The P_{Si}–V_{Si} complex in zircon-type hafnium(IV) silicate (charge 0, spin 1/2, about C1 symmetry, nucleus: P with 4 O at 1.54 to 1.55 Å, part of the defect, 4.4 Å from the atom with the most spin) was studied in HSE06 (remark: the isotropic part lacks core polarization), where its isotropic ³¹P hyperfine coupling a equals -0.25 MHz and its axial ³¹P hyperfine coupling b (A∥ = a + 2b) equals 0.43 MHz. Within DD-PBE0 on HSE06 geometries, O on P's site next to Si on Ga's site in zinc-blende GaP (space group F-43m) (charge -1, spin 1/2, about C1 symmetry, nucleus: P with 4 Ga at 2.35 to 2.57 Å, 5.22 Å from the atom with the most spin) (remark: this charge is never the stable one; the isotropic part lacks core polarization) is found to have an isotropic ³¹P hyperfine coupling a of 294 MHz and an axial ³¹P hyperfine coupling b (A∥ = a + 2b) of 9.05 MHz. Within DD-PBE0 on HSE06 geometries, the P_{Ge}–O_{i} complex in zinc-blende SiGe (an ordered alloy, charge 0, spin 1/2, about Cs symmetry, nucleus: P with 1 O at 1.59 Å and 3 Si at 2.31 to 2.32 Å, part of the defect and with the most spin) (remark: this charge is never the stable one; probably depends on the cell's size; sensitive to the k-mesh; the isotropic part lacks core polarization) is found to have an isotropic ³¹P hyperfine coupling a of 328 MHz and an axial ³¹P hyperfine coupling b (A∥ = a + 2b) of 27.2 MHz. Within PBEsol on HSE06 geometries, the C_{N}–P_{Si} complex in sinoite (disilicon dinitride oxide) (charge -1, spin 1/2, about C1 symmetry, nucleus: P with 1 C at 1.71 Å, 1 O at 1.74 Å and 2 N at 1.74 to 1.86 Å, part of the defect and with the most spin) (remark: this charge is never the stable one; the isotropic part lacks core polarization; in a test radical the isotropic part was over 25% off the all-electron value) is found to have an isotropic ³¹P hyperfine coupling a of 3023 MHz and an axial ³¹P hyperfine coupling b (A∥ = a + 2b) of 111 MHz. Within r2SCAN on HSE06 geometries, In on P's site in zinc-blende InP (space group F-43m) (charge +2, spin 1, about C3v symmetry, nucleus: P with 4 In at 2.55 to 2.56 Å, 8.15 Å from the atom with the most spin, mean of 3 alike) (remark: the ground state is unsure; the isotropic part lacks core polarization) is found to have an isotropic ³¹P hyperfine coupling a of 8.55 MHz and an axial ³¹P hyperfine coupling b (A∥ = a + 2b) of 2.30 MHz. The C_{Si}–P_{Si} complex in 4H-carborundum (space group P6_3mc) (4H polytype, charge 0, spin 1/2, on the quasi-cubic site of Si and the quasi-cubic site of Si, about C1 symmetry, nucleus: P with 4 C at 1.71 to 1.84 Å, part of the defect, 3.53 Å from the atom with the most spin) was studied in HSE06 (remark: this charge is never the stable one; the isotropic part lacks core polarization), where its isotropic ³¹P hyperfine coupling a equals -7.81 MHz and its axial ³¹P hyperfine coupling b (A∥ = a + 2b) equals -0.49 MHz.